Simulation summary

| crystal | symmetry | system | method | remark | result |
|---|---|---|---|---|---|
| tetragonal TaNTe | P4/nmm, tetragonal | - | rVV10 | - | electronic DOS in a window of about ±0.2 eV centered on the Fermi energy 0.562 states/eV per atom |
| tetragonal SrNiSn₂Ge | I4mm, tetragonal | - | r2SCAN+rVV10 | - | electronic DOS in a window of about ±0.2 eV centered on the Fermi energy 0.287 states/eV per atom |
| cubic ZrIrCo₄ | F4̄3m, cubic | under uniaxial strain of +1% in the [001] direction | HSE06 | - | electronic DOS in a window of about ±0.2 eV centered on the Fermi energy 0.445 states/eV per atom; spin polarisation of the electronic states near the Fermi level -8.06 %; highest spin magnetic moment among all atomic sites 2.155 Bohr magnetons |
| tetragonal ZrPt₅Cu₂ | I4/mmm, tetragonal | - | OFR2 | - | electronic DOS in a window of about ±0.2 eV centered on the Fermi energy 0.480 states/eV per atom |
| Zr2InN | P63/mmc | +6.75% shear strain between [0001] and [1-100] | r2SCAN | - | electronic DOS in a window of about ±0.2 eV centered on the Fermi energy 0.407 states/eV per atom; strain energy Es 22.61 meV/atom; tangential stress 5.949 GPa |
| rhombohedral In₄AlNSb₄ | R3m, rhombohedral | - | r2SCAN+SOC | - | electronic DOS in a window of about ±0.2 eV centered on the Fermi energy 0.136 states/eV per atom |
| orthorhombic SrYMg₄Pt₂ | Amm2, orthorhombic | under uniaxial strain of +1% in the [100] direction | r2SCAN | - | electronic DOS in a window of about ±0.2 eV centered on the Fermi energy 0.544 states/eV per atom; strain energy Es 0.454 meV/atom; tension-positive uniaxial stress 0.607 GPa |
| monoclinic V₂Co₃Pd | C2, monoclinic | in the unit cell of V₂Co₃Ni | SOGGA11 | - | electronic DOS in a window of about ±0.2 eV centered on the Fermi energy 1.417 states/eV per atom; spin polarisation of the electronic states near the Fermi level -31.54 %; highest spin magnetic moment among all atomic sites 0.785 Bohr magnetons |
| orthorhombic Y₄PtTe₃ | Cmmm, orthorhombic | - | r2SCAN+rVV10 | - | electronic DOS in a window of about ±0.2 eV centered on the Fermi energy 0.572 states/eV per atom |
| NbTa2Fe3 | P4/mmm | - | OFR2 | - | electronic DOS in a window of about ±0.2 eV centered on the Fermi energy 0.751 states/eV per atom; spin polarisation of the electronic states near the Fermi level 64.38 %; highest spin magnetic moment among all atomic sites 1.291 Bohr magnetons |
| tetragonal Mg₂ZrAu | I4/mmm, tetragonal | - | PBEsol | - | electronic DOS in a window of about ±0.2 eV centered on the Fermi energy 0.404 states/eV per atom |
| orthorhombic La₃Pb₄ | Immm, orthorhombic | - | PBEsol | - | electronic DOS in a window of about ±0.2 eV centered on the Fermi energy 0.715 states/eV per atom |
| 1T-NbSe2 | P-3m1 | - | r2SCAN+D3(BJ) | - | electronic DOS in a window of about ±0.2 eV centered on the Fermi energy 0.593 states/eV per atom; ⟨vF⟩ 4.600 10⁵ m/s |
| CoPd4Ni2Cu | P4mm | +2% biaxial strain in the (001) plane | PBEsol | - | electronic DOS in a window of about ±0.2 eV centered on the Fermi energy 1.245 states/eV per atom; spin polarisation of the electronic states near the Fermi level -68.87 %; highest spin magnetic moment among all atomic sites 2.025 Bohr magnetons; strain energy Es 5.359 meV/atom; ⟨σ∥⟩ (tension positive) 3.082 GPa |
| rhombohedral Pb₂SiC | R3m, rhombohedral | external pressure of 0.5 GPa | PBEsol | - | electronic DOS in a window of about ±0.2 eV centered on the Fermi energy 0.304 states/eV per atom |
| tetragonal Sr₂Pd₄Si₃ | I4̄m2, tetragonal | - | r2SCAN | doubtful | electronic DOS in a window of about ±0.2 eV centered on the Fermi energy 0.642 states/eV per atom |